formula  symmetry  theory  net magnetic moment [μB/atom]
Ta4AlC3  P63/mmc  DFT-PBEsol  0.00